Simulation summary

## PbRuTeO₆ (P312), (0001)-plane biaxial strain: +2%, cell clamped out of plane
SevenNet-0 (machine-learned potential) results
elastic strain energy: 8.223 meV atom⁻¹
average in-plane normal stress (+ tensile, − compressive): 4.394 GPa